{"formula": "alpha-aluminum fluoride", "case": "K_i center", "xc": "DFT (r2SCAN)", "remark": "a lower state may be missing", "number of unpaired electrons in the +1 charge state": 0.0, "number of unpaired electrons in the 0 charge state": 1}
{"formula": "ordered AlSb0.5As0.5", "sg": "P-4m2, No. 115", "case": "Pd_i center, alloy with an ordered atomic arrangement", "xc": "r2SCAN+rVV10", "remark": "the spin is unsure; a lower state may be missing", "number of unpaired electrons in the +1 charge state": 1, "number of unpaired electrons in the 0 charge state": 0.0, "μ_Pd in the PAW sphere at defect charge state q = +1 [Bohr magnetons]": 0.27}
{"formula": "ordered In0.25Al0.75P", "sg": "P-43m, No. 215", "case": "Au_In center, alloy with an ordered atomic arrangement", "xc": "DFT (r2SCAN)", "remark": "the spin is unsure", "number of unpaired electrons in the +1 charge state": 3, "number of unpaired electrons in the -1 charge state": 1, "number of unpaired electrons in the -2 charge state": 0.0, "μ_Au in the PAW sphere at defect charge state q = +1 [Bohr magnetons]": 0.45, "μ_Au in the PAW sphere at defect charge state q = -1 [Bohr magnetons]": 0.20}
{"formula": "rock-salt lead selenide", "case": "Mo_Pb center", "xc": "r2SCAN+rVV10", "remark": "the spin is unsure", "number of unpaired electrons in the +2 charge state": 2, "number of unpaired electrons in the +1 charge state": 3, "μ_Mo in the PAW sphere at defect charge state q = +2 [Bohr magnetons]": 2.08, "μ_Mo in the PAW sphere at defect charge state q = +1 [Bohr magnetons]": 2.55}
{"formula": "rhombohedral barium titanate", "case": "Zr_Ba center", "xc": "DFT (r2SCAN)", "remark": "the spin is unsure", "number of unpaired electrons in the +2 charge state": 0.0, "number of unpaired electrons in the +1 charge state": 1}
{"formula": "HfZrO4", "sg": "P21", "case": "Rh on Zr's site, an ordered alloy", "xc": "DFT (r2SCAN)", "remark": "the spin is unsure", "number of unpaired electrons in the -3 charge state": 0.0, "number of unpaired electrons in the -5 charge state": 0.0, "μ_Rh in the PAW sphere at defect charge state q = +3 [Bohr magnetons]": 0.56, "μ_Rh in the PAW sphere at defect charge state q = +2 [Bohr magnetons]": 1.36, "μ_Rh in the PAW sphere at defect charge state q = +1 [Bohr magnetons]": 1.10, "μ_Rh in the PAW sphere at defect charge state q = 0 [Bohr magnetons]": 0.69}
{"formula": "cubic zinc telluride", "case": "Mn_Zn center", "xc": "r2SCAN+rVV10", "number of unpaired electrons in the 0 charge state": 5, "μ_Mn in the PAW sphere at defect charge state q = 0 [Bohr magnetons]": 4.34}
{"formula": "zinc-blende ZnS", "case": "N_i center", "xc": "DFT (r2SCAN)", "remark": "the spin is unsure; a lower state may be missing", "number of unpaired electrons in the +1 charge state": 2, "number of unpaired electrons in the 0 charge state": 1, "number of unpaired electrons in the -1 charge state": 0.0, "μ_N in the PAW sphere at defect charge state q = +1 [Bohr magnetons]": 0.67, "μ_N in the PAW sphere at defect charge state q = 0 [Bohr magnetons]": 0.48}
{"formula": "tantalum(V) nitride (Ta3N5)", "sg": "Cmcm, No. 63", "case": "Mn_Ta center, 8f position, CN = 6 (N), average neighbour distance 2.09 Å", "xc": "DFT (r2SCAN)", "remark": "a lower state may be missing", "number of unpaired electrons in the -1 charge state": 3, "number of unpaired electrons in the -2 charge state": 4, "μ_Mn in the PAW sphere at defect charge state q = -1 [Bohr magnetons]": 2.91, "μ_Mn in the PAW sphere at defect charge state q = -2 [Bohr magnetons]": 3.58}
{"formula": "monoclinic arsenic triselenide", "sg": "P2_1/c, No. 14", "case": "Ni_i center", "xc": "r2SCAN+rVV10", "remark": "a lower state may be missing", "number of unpaired electrons in the +2 charge state": 2, "number of unpaired electrons in the +1 charge state": 1, "number of unpaired electrons in the 0 charge state": 0.0, "number of unpaired electrons in the -2 charge state": 0.0, "μ_Ni in the PAW sphere at defect charge state q = +2 [Bohr magnetons]": 1.28, "μ_Ni in the PAW sphere at defect charge state q = +1 [Bohr magnetons]": 0.77}
{"formula": "InAl₃As₄", "sg": "P4̄3m", "case": "bismuth replacing aluminum, alloy with an ordered atomic arrangement", "xc": "DFT (r2SCAN)", "number of unpaired electrons in the +2 charge state": 0.0, "number of unpaired electrons in the +1 charge state": 1, "number of unpaired electrons in the 0 charge state": 0.0, "μ_Bi in the PAW sphere at defect charge state q = +1 [Bohr magnetons]": -0.01}
{"formula": "MgZnSe2", "sg": "P-4m2", "case": "Te on Se's site, an ordered alloy", "xc": "r2SCAN+rVV10", "number of unpaired electrons in the +1 charge state": 1, "number of unpaired electrons in the 0 charge state": 0.0}